DFT-r2SCAN gives Sc6Ag2Ga3Sn in I4mm a theoretical electronic band gap of 0.00 eV.

TM predicts that WMoN2 in P-6m2 (on the lattice of NbMoN2) has a theoretical electronic band gap of 0.00 eV.

evGW0@r2SCAN gives monoclinic strontium titanium oxide (SrTi3O7) in P21/m (-2% [100] uniaxial strain) a theoretical electronic band gap of 4.80 eV.

DFT-HSE06 predicts that monoclinic Cu2HgSiSeTe3 in Cm (+1% biaxial strain parallel to (100)) has a theoretical electronic band gap of 0.70 eV.

AM05 predicts that rhombohedral intermetallic Ag5NiSn2 in R3m has a theoretical electronic band gap of 0.00 eV.

DFT (LDA) gives monoclinic magnesium tin oxide (MgSn2O3) in C2/m (-1% biaxial strain parallel to (001)) a theoretical electronic band gap of 1.65 eV.

DFT-HSE06 predicts that rhombohedral intermetallic ScRh4In3 in R-3m has a theoretical electronic band gap of 0.00 eV.

rSCAN predicts that hexagonal gold gallium oxide (AuGaO2) in P63/mmc has a theoretical electronic band gap of 0.23 eV.

mBJ predicts that tetragonal BaAgPSe4 in I-4 (at the lattice parameters of BaAgPS4) has a theoretical electronic band gap of 1.96 eV.

Experimentally, unstrained CdS (sphalerite, F-43m) has a band gap of 2.42 eV (298 K). DD-RSH-CAM gives zinc-blende CdS in F-43m (+0.75% shear strain between [110] and [001]) a theoretical electronic band gap of 2.58 eV.

PBEsol+SOC predicts that rhombohedral calcium palladium gallium germanide (CaPdGaGe) in R3m has a theoretical electronic band gap of 0.00 eV.

DFT (LDA) gives BiSeCl in P21/m a theoretical electronic band gap of 0.73 eV.

DFT-HSE06 gives monoclinic ordered Cs1.5Rb0.25K0.25HgP in Cm a theoretical electronic band gap of 1.18 eV.

DFT-PBEsol gives orthorhombic intermetallic Pd5AuSn4 in Immm a theoretical electronic band gap of 0.00 eV.

HSE06+D3(BJ) predicts that C12H10P2Te2 in P1 (at 4 GPa) has a theoretical electronic band gap of 1.02 eV.

OFR2 gives cubic intermetallic MgHfNi4 in F-43m a theoretical electronic band gap of 0.00 eV.